Q: What does optB88-vdW//r2SCAN+rVV10 give for the reaction C6H11O* + H* → C6H12O at a full inhibitor layer of 3-hexyne (bound by hexyne + H* → C6H11*; 3.1 per nm²) on TiN(111) surface with a full O monolayer at bulk-continuation N sites, one in three O present as O-H (simulation cell cross-section 1.62 nm²) (remark: r2SCAN+rVV10 missed its lab check on layers' densities and losses)?
A: The activation barrier is 1.74 eV, the reaction energy (to the adsorbed products) is 1.54 eV, the reaction energy (to the separated products) is 2.64 eV and the desorption energy of the gaseous product is 1.09 eV.

Q: What does r2SCAN+rVV10 give for the reaction GeCl4 → GeCl3* + Cl* on amorphous HfO2 with 6.7×10¹⁴ OH/cm² (simulation cell cross-section 1.19 nm²) (remark: this method missed its lab check on barriers; a higher saddle may lie on the way; a lower path may exist; one patch of a glass that a learned potential made)?
A: The activation barrier (from the adsorbed state) is 0.58 eV and the transition-state energy (relative to the separated reactants) is -0.79 eV.